reaction Mo(CH3C(CH2)(CH3)N)((CH3)3CN)* → Mo((CH3)3CN)* + CH3C(CH2)(CH3)N* on Si-terminated Mo3Si(110); r²SCAN+rVV10//rev-vdW-DF2 (remark: the same calculation in rev-vdW-DF2 missed its lab check); activation barrier from the adsorbed reactant 1.02 eV
the reaction CHNH* → CNH* + H* on Mo(111); RPBE//rev-vdW-DF2; activation barrier from the adsorbed reactant 0.33 eV
formation of cyclo[CH2CH2CH2CHCH]* and H* from cyclo[CH2CH2CH2CH2CH]* on the RhAl(110) facet with Al/Rh termination; optB88-vdW//rev-vdW-DF2 (remark: the same calculation in rev-vdW-DF2 missed its lab check); activation barrier from the adsorbed reactant 0.46 eV
CH3CC(ads) → CH2CC(ads) + H(ads) on IrAl(110) with mixed Al/Ir termination; optB88-vdW//rev-vdW-DF2 (remark: the same calculation in rev-vdW-DF2 missed its lab check); activation barrier from the adsorbed reactant 1.07 eV